First-principles data

[DFT-r2SCAN] NbIrP [#189]: imaginary part of the dielectric constant due to interband transitions at 0.5 eV = 66, imaginary part of the dielectric constant due to interband transitions at 0.75 eV = 49, imaginary part of the dielectric constant due to interband transitions at 1 eV = 30, imaginary part of the dielectric constant due to interband transitions at 1.25 eV = 24, imaginary part of the dielectric constant due to interband transitions at 1.5 eV = 29, imaginary part of the dielectric constant due to interband transitions at 2 eV = 31